First-principles data

Task: estimate the DFT (r2SCAN) result for cubic Ba4Bi3MnO12 (Im-3m).
Answer: density of states at the Fermi level with spin-orbit coupling 0.05 per eV per atom

Task: estimate the r²SCAN+rVV10 result for rhombohedral CsPaTe2 (R-3m).
Answer: density of states at the Fermi level with spin-orbit coupling 0.50 per eV per atom

Q: What does DFT (r2SCAN) give for orthorhombic MgHfPt (Pnma)?
A: The density of states at the Fermi level with spin-orbit coupling is 0.43 per eV per atom and the E_coh (SOC) is 5.15 eV/atom.

Q: What does DFT (r2SCAN) give for cubic LiPt2 (Fd-3m)?
A: The density of states at the Fermi level with spin-orbit coupling is 0.41 per eV per atom and the E_coh (SOC) is 4.40 eV/atom.